Calculated properties

ωB97M-V//r²SCAN+rVV10 run on H-covered Si(001)-2×1, strained by −1.5% in its plane, reaction H* + H* → H2(g) (recombinative desorption; both atoms leave one Si atom) with both atoms from the first of two neighbouring top atoms that aren't dimerised (SiH-H and SiH-H), 2.29 nm² cell (remark: not checked against measurements) finished: reaction energy ΔE before by-product desorption, products adsorbed = 2.04 eV
r²SCAN+rVV10//rev-vdW-DF2 run on reaction SiH2Cl2* → SiHCl2* + H* on Ni-terminated δ-Ni2Si(100) (b < a < c) with 22.9 Ni per nm² preadsorbed, A = 1.05 nm² (remark: not checked against measurements; may include the slab's own magnetism; an adsorbed state may be short-lived; it may split as it lands) finished: reaction energy relative to isolated adsorbed species, without coadsorbate interactions = -2.17 eV
rev-vdW-DF2 run on CH3C(C)CH(a) → CH3CC(a) + CH(a), RuAl(110), Al/Ru termination (remark: not checked against measurements) finished: reaction energy relative to isolated adsorbed species, without coadsorbate interactions = -0.34 eV
PBE0-D3(BJ) on r²SCAN+rVV10 geometries run on hydrogenated amorphous silicon carbide (SiC:H) with 42% H (modelled as Si40C44H60), reaction Si-C + HBr → Si-Br + H-C of one molecule with one Si-C bond, at one 1.9 Å bond picked for a low transition state, with the attacked Si bonded to 4 C, and the leaving C to 4 Si at angles of 84°, 104° and 136° to the bond (remark: the same calculation in r2SCAN+rVV10 missed its lab check on reaction energies; the glass is a bond-switching model) finished: ΔrE relative to the infinitely separated molecule and glass, negative if exoergic = 0.08 eV
rev-vdW-DF2//r²SCAN+rVV10 run on unpassivated Ge(100) p(2×2) surface with buckled dimers, reaction AlMe3 → AlMe2* + Me* (dissociative adsorption), surface supercell of 1.28 nm² (remark: not checked against measurements) finished: E(product) − E(separated reactants) = -1.46 eV, energy change from the separated reactants to the product, at the best site located = -1.59 eV
rev-vdW-DF2 run on cleavage of hydrogen from surface-bound CH3N(CH3)CH2CH2NCH3, with CH3N(CH3)CH2CHNCH3 and H both staying adsorbed, on NiAl(100) terminated by aluminum (remark: not checked against measurements) finished: reaction energy relative to isolated adsorbed species, without coadsorbate interactions = -0.66 eV
RPBE//rev-vdW-DF2 run on decomposition of CH3CH(CH3)NCCH3* into CH3CH(CH3)NCCH2* and H* over Ni/Si-terminated NiSi(010) (lattice constants ordered b < a < c) (remark: not checked against measurements) finished: reaction energy relative to isolated adsorbed species, without coadsorbate interactions = 0.22 eV
RPBE//rev-vdW-DF2 run on reaction AlCl* → Al* + Cl* on Al-terminated D023-ZrAl3(110) (remark: this method puts whole depositions too far uphill) finished: reaction energy relative to isolated adsorbed species, without coadsorbate interactions = -0.24 eV
r²SCAN+rVV10 run on hexagonal La2O3(0001) hydroxylated to 10.0 OH/nm², reaction OH* + AcOH → OAc* + H2O (surface group's replacement), surface supercell of 1.20 nm² (remark: not checked against measurements) finished: reaction energy from separated reactants to separated products, best site found = -0.96 eV
RPBE//rev-vdW-DF2 run on dissociation of adsorbed N2H4 into 2 adsorbed NH2 on Ru(10-15) with 8.9 preadsorbed NH per nm², A = 1.35 nm² (remark: not checked against measurements) finished: reaction energy relative to isolated adsorbed species, without coadsorbate interactions = -2.12 eV
ωB97M-V//r²SCAN+rVV10 with a CCSD(T) cluster correction run on β-Si3N4(0001) terminated with 6.0 NH2/nm² and 6.0 NH/nm², etch step (*N)SiF3 + HCl(g) + H2O(g) → *NH + H2O(g) + SiClF3(g) (HCl breaking the last Si-N back bond, with H2O as the proton's relay; once the site has reacted with 2 HF; the site also has a dative bond), cell area 1.50 nm² (remark: not checked against measurements; other bonds change too; the by-product is still bonded; the reference surface relaxed to a lower form) finished: energy of the adsorbed product state with respect to the separated reactants = -1.20 eV, desorption energy of the two gaseous products together = 1.20 eV
PBE0-D3(BJ) on r²SCAN+rVV10 geometries run on LaAlO3 (amorphous), reaction Al-O + H2S → Al-SH + H-O of one molecule with one Al-O bond, reaction at Al in 4-fold O coordination, cleaving a representative 1.72 Å bond to O that is linked to 1 Al and 2 La at 127° and 127° to the cleaved bond (remark: the same calculation in r2SCAN+rVV10 missed its lab check on reaction energies; a learned potential made the glass; other bonds change too; the search is unsure in glasses with a metal; the molecule falls apart with no barrier; the attacked bond doesn't fully break; includes a lasting rearrangement of the glass) finished: ΔrE relative to the infinitely separated molecule and glass, negative if exoergic = 1.08 eV